r2SCAN gives KAgCr2O7 in Pnma an electron effective mass of 4.90 electron masses.

r2SCAN+rVV10 gives C9H13F6N2O2PRu in P1 an electron effective mass of 33.00 electron masses.

r2SCAN+rVV10 gives C12H9InO6 in Pmc21 an electron effective mass of 5.20 electron masses.

r2SCAN+rVV10 gives Cs4H2S in I-42d an electron effective mass of 0.89 electron masses.

r2SCAN+U predicts that Lu2FeTiO6 in P-1 has an electron effective mass of 4.10 electron masses.

r2SCAN gives Ba3P4O13 in P-1 an electron effective mass of 0.52 electron masses.

r2SCAN predicts that Mg2SiS4 in I-42m has an electron effective mass of 0.85 electron masses.

r2SCAN predicts that MgCd2O3 in Cc has an electron effective mass of 0.23 electron masses.